Tl2CuVSe4 [C2221, orthorhombic]
functional: r2SCAN+rVV10
volume: 25.7 Å³ per atom

BiMg8RhSn14O40 [Pm, monoclinic]
functional: HSE06
volume: 12.9 Å³ per atom

NiCu2Au5 [Pbam, orthorhombic]
functional: r²SCAN
volume: 15.2 Å³ per atom

Pd5Se4 [I4/m, tetragonal]
functional: LDA
volume: 17.1 Å³ per atom

Pt2NiAl [P4/mmm, tetragonal]
functional: r2SCAN+rVV10
volume: 13.4 Å³ per atom

GaTi3O8 [P-1]
functional: r2SCAN+U
volume: 10.3 Å³ per atom

BaZrTiTaN4 [R3m]
functional: r²SCAN
volume: 12.7 Å³ per atom

Sc12V8C19 [R-3m]
functional: r²SCAN
volume: 11.3 Å³ per atom

Mg15BeSi16As32 [P-4, tetragonal]
functional: r2SCANh
volume: 23.0 Å³ per atom

Cu24As7PoS31Br [Cm, monoclinic]
functional: r2SCANh
volume: 18.5 Å³ per atom

Fe5Co6Al [Immm, orthorhombic]
functional: r²SCAN
volume: 11.4 Å³ per atom

Ti3VIr2O [Fd-3m, cubic]
functional: GGA-PBEsol
volume: 13.3 Å³ per atom